Computed values

clean (110) surface of molybdenum, reaction MoCl5 → MoCl4* + Cl* at a full inhibitor layer of benzotriazole (bound by benzotriazole → C6H5N3*; 2.0 per nm²), less one molecule per cell,, 1.54 nm² slab cell, gas phase at 10 Pa
functional: transition-state theory on rev-vdW-DF2//r²SCAN+rVV10
remark: not checked against measurements; an upper limit; with estimated vibrations
lg of the reactive collision probability at the surface at 400 °C: 0.0

clean (110) surface of tungsten, reaction MoCl5 → MoCl4* + Cl* at a full inhibitor layer of benzotriazole (bound by benzotriazole → C6H5N3*; 2.0 per nm²), 1.48 nm² slab cell, gas phase at 10 Pa
functional: transition-state theory on rev-vdW-DF2//r²SCAN+rVV10
remark: not checked against measurements; an unconfirmed saddle; the inhibitors move aside, over an unknown barrier; with estimated vibrations
lg of the reactive collision probability at the surface at 400 °C: 0.0

amorphous Al2O3 film surface with an areal OH density of 7.2/nm², reaction O-H* + HfCp2Cl2 → O-Hf(C5H5)2Cl* + HCl (HfCp2Cl2 = dichlorobis(cyclopentadienyl)hafnium), 1.11 nm² slab cell, gas phase at 10 Pa
functional: transition-state theory on HSE06-D3(BJ)//r²SCAN+rVV10
remark: r2SCAN+rVV10 missed its lab check on sticking probabilities; no saddle was found; one patch of a glass that a learned potential made; the slab has a lower form; with estimated vibrations
lg of the reactive collision probability at the surface at 250 °C: 0.0

clean TiN (100) facet, reaction MoCl5 → MoCl4* + Cl* at a full inhibitor layer of butyltrihydroxysilane (bound by Si(nBu)(OH)3 → SiC4H11O3* + ½ H2; 5.6 per nm²), 1.78 nm² slab cell, gas phase at 10 Pa
functional: transition-state theory on optB88-vdW//r²SCAN+rVV10
remark: not checked against measurements; a surface atom is drawn up, over an unknown barrier; from a constrained structure, not a true saddle; with estimated vibrations
lg of the reactive collision probability at the surface at 400 °C: -41.0